Simulation summary

When KGaPH (P3m1) is calculated with rMS-RPBEl, the me* is 0.16 m0.